First-principles data

According to r2SCAN+rVV10 with HSE06 band edges, a Co(i) center in romarchite (stannous oxide) (best-case growth conditions for incorporation, μ_Co = 0 eV with the elemental standard state as zero) (remark: an unsure finite-size correction; a lower state may be missing; not checked against measurements) has a defect formation energy of the +1 charge state for E_F at the valence band edge of 2.04 eV and a defect formation energy E^f for a mid-gap Fermi level of 2.18 eV.